At the r2SCAN level, orthorhombic Ga₃IrBa in Imma shows a permittivity at 633 nm (ε1) of 8.4 and a permittivity at 633 nm (ε2) of 21.